Simulation summary

| compound | space group | system | method | remark | K0 [GPa] | lab value |
|---|---|---|---|---|---|---|
| β-Sn3N4 | P63/m | - | SevenNet-l3i5 (machine-learned potential) | - | 105 | Sn3N4 (γ, spinel, Fd-3m): bulk modulus = 149 GPa (equation of state) |
| In3P2As | P3m1 | - | r²SCAN | - | 65 | - |
| LiZnPS4 | I-4 | at 0.5 GPa | MACE-MPA-0+D3(BJ) (machine-learned potential) | - | 43 | - |
| Ru | Fm-3m | - | GFN1-xTB (tight binding) | - | 213 | Ru (hcp, P63/mmc): bulk modulus = 320.8 GPa |
| Sn3Si7 | R3m | - | GFN1-xTB (tight binding) | - | 65 | - |
| tetragonal ZrZn2Al | P4/mmm | - | GGA-PBE | - | 99 | - |
| face-centered cubic Ir | - | - | GGA-PBE | - | 350 | bulk modulus = 355 GPa (fcc, 300 K) |
| tetragonal Na2Mn2PAs | P4mm | - | MACE-MPA-0 (machine-learned potential) | doubtful: it relaxed to a cell whose proportions differ from the given one's by over 8% | 33 | - |
| rhombohedral TiNbO4 | R-3m | - | MACE-MPA-0 (machine-learned potential) | - | 235 | - |
| monoclinic RuCo2NiSi8 | Cm | - | MACE-MPA-0 (machine-learned potential) | - | 172 | - |
| hexagonal ordered W0.5Mo0.5Te2 | P-6m2 | - | r2SCAN+rVV10 | - | 40 | - |
| cubic perovskite CsCaBr3 | Pm-3m | - | GGA-PBEsol | - | 22 | - |
| monoclinic Cs5RbCl6 | P2/m | - | PET-MAD-S 1.6 (machine-learned potential) | - | 18 | - |
| CsCl-type PbSe | - | - | vdW-DF-cx | - | 56 | PbSe (Fm-3m): bulk modulus = 48.5 GPa |
| rhombohedral ordered Sc0.5Al0.5N | R-3m | - | GGA-PBE | - | 219 | - |
| monoclinic SnGe2SiO8 | C2/m | - | MACE-MPA-0 (machine-learned potential) | - | 212 | - |